DFT results

Within DFT (r2SCAN), silver substituted for silicon at the (011) twin boundary in MnP-structured NiSi (solute on the Si site 2.0 Å away from the interface plane, boundary area of 0.66 nm² per solute atom) (remark: not checked against measurements) is found to have a solute binding energy relative to a substitutional site in bulk NiSi, negative if bound of 0.09 eV.